Calculated properties

amorphous InGaZnO4, 14 O atoms (those within 4 Å of the defect) at an O vacancy (charge 0; the missing O was bonded to 1 Ga and 3 Zn; nearest metals Zn at 1.7 Å, Zn at 1.8 Å, Ga at 1.8 Å, Zn at 2.6 Å and In at 3.4 Å) by DFT (r2SCAN) (remark: not checked against measurements; a learned potential made the glass) → mean initial-state O 1s binding-energy shift (relative to the same atoms without the defect) -0.04 eV